DFT results

1. Ba2Mn2Bi2O (P63/mmc, No. 194): r²SCAN+rVV10 vibrational Helmholtz energy A_vib at 50 K 25 meV per atom, vibrational Helmholtz energy A_vib at 100 K 19 meV per atom, vibrational Helmholtz energy A_vib at 200 K -7 meV per atom, vibrational Helmholtz energy A_vib at 298 K -44 meV per atom, vibrational Helmholtz energy A_vib at 600 K -201 meV per atom, vibrational Helmholtz energy A_vib at 1000 K -468 meV per atom
2. Cu2O3 (R-3c, No. 167), at 300 kelvin: DFT (r2SCAN) a-axis lattice thermal conductivity of a single 100 nm grain 14 W m⁻¹ K⁻¹, lattice thermal conductivity along the b axis within a single 100 nm grain 14 W m⁻¹ K⁻¹, lattice thermal conductivity κL of an individual 100 nm crystallite along the c axis 16 W m⁻¹ K⁻¹